First-principles data

LuKTe2 [#166], constrained to the KGdTe2 lattice by HSE06 → computed smallest direct gap 3.202 eV
F [#69], at a pressure of 4 GPa by r2SCAN+D3(BJ) → volume 11 Å³ per atom
FeTa2Si2 [#127], at a pressure of 8 GPa by r2SCAN → computed band gap 0.0 eV
SnTaS2Se2 [#164] by r2SCAN+rVV10 → volume 23 Å³ per atom
BaGeAs2O8 [C2/m], -0.8% biaxial strain in the (001) plane by HSE06 → computed smallest direct gap 5.102 eV, median energy of the optical transitions 12.33 eV
Y4CNS2 [#10], biaxial ε_∥ = +0.8%, (001) plane by HSE03 → density of states within about 0.2 eV of the Fermi level 0.201 states/eV per atom, energy relative to the unstrained cell 1.761 meV/atom, mean in-plane stress, positive in tension 1.973 GPa
NiMo7 [#229], constrained to the Ta7Ni lattice by PBEsol → density of states within about 0.2 eV of the Fermi level 0.984 states/eV per atom, largest spin moment on one atom 0.000 μB
C6H8N2O2Te [#14] by rVV10 → mean electron effective mass 1.31 electron masses
Ga2Zn2YCa [#164] by PBEsol → computed band gap 0.0 eV
AlScAgLiS4 [#82] by PBEsol → formation energy -1.2 eV per atom
Zn4CoMgO6 [#143] by PBEsol → density of states within about 0.4 eV of the Fermi level 0.228 states/eV per atom, spin polarisation near the Fermi level -95.27 %, largest spin moment on one atom 2.487 μB
VTi3C4 [#65] by MACE-MPA-0 (machine-learned potential) → shear modulus (Hill average) 202.8 GPa, Young's modulus (Hill average) 494.6 GPa, Poisson's ratio (Hill average) 0.220, longitudinal speed of sound in a polycrystal 10.48 km/s, transverse speed of sound in a polycrystal 6.281 km/s, elastic Debye temperature 966.9 K
Zr3Te2 [#139] by rev-vdW-DF2 → bulk modulus 52 GPa
YAlO3 [Pnma] by r2SCAN → longest distance from O to its first shell of neighbours 1.919 Å
TaLuO4 [#36], uniaxial [001] strain of +1% by PBEsol → computed smallest direct gap 3.785 eV
AlRhMo2 [#123], constrained to the Mo2RhCo lattice by OFR2 → density of states within about 0.2 eV of the Fermi level 0.596 states/eV per atom, mean Fermi velocity 3.066 10⁵ m/s